DFT results

| Compound | Case | Theory | Remark | Result |
|---|---|---|---|---|
| TaN(001)/a-HfO2/TaN(001) stack | Ta atom (bonded to 5 N at 2.16 to 2.30 Å, 1 O at 2.20 Å and 2 Ta at 2.71 to 2.80 Å; in the electrode's outer plane) in a stack | r²SCAN ΔSCF | atoms' shifts narrowly missed their lab check; one small model of the interface | Ta 4f binding energy relative to gas-phase TaF5 (solid referenced to the Fermi level, gas to the vacuum level) -11.89 eV; Ta 4f binding energy shift relative to the average peak position in the electrode interior -0.13 eV |
| amorphous Al2O3 between TaN(001) electrodes with 4.8 more O per nm² | Ta atom (bonded to 6 N at 2.15 to 2.27 Å; 4.4 Å into the electrode from the electrode's outer plane) in a stack | LAK ΔSCF on r²SCAN geometries | atoms' shifts narrowly missed their lab check; one small model of the interface; the stack has a lower, rebuilt form | Ta 4f binding energy relative to gas-phase TaF5 (solid referenced to the Fermi level, gas to the vacuum level) -11.58 eV; Ta 4f binding energy shift relative to the average peak position in the electrode interior 0.06 eV |
| TaN(001)–amorphous SiO2–TaN(001) junction with O added at an areal density of 4.0 nm⁻² | Ta atom (bonded to 1 O at 1.97 Å and 5 N at 2.13 to 2.40 Å; in the electrode's outer plane) in a stack | PBEsol ΔSCF on r²SCAN geometries | atoms' shifts narrowly missed their lab check; one small model of the interface | Ta 4f binding energy relative to gas-phase TaF5 (solid referenced to the Fermi level, gas to the vacuum level) -10.77 eV; Ta 4f binding energy shift relative to the average peak position in the electrode interior 0.58 eV; tantalum 4f binding energy shift excluding final-state screening, measured from the average line inside the electrode 0.52 eV; core-hole screening contribution to the Ta 4f binding energy shift from the average line position inside the electrode 0.06 eV |
| m-HfO2(001) between two TaC(001) contacts | mean line of the regular Ta atoms inside the electrode in a stack | r²SCAN ΔSCF | one small model of the interface | Ta 4f binding energy relative to gas-phase TaF5 (solid referenced to the Fermi level, gas to the vacuum level) -11.98 eV |